Calculated properties

HSE06 gives B on the Zn site in zinc-blende ZnS a d_min(B–S), q = +1 of 1.99 Å, a boron displacement from the lattice site in the +1 charge state of 0.01 Å, a d_min(B–S), q = 0 of 1.89 Å, a boron displacement from the lattice site in the 0 charge state of 0.74 Å, a d_min(B–S), q = -1 of 1.90 Å and a boron displacement from the lattice site in the -1 charge state of 1.14 Å.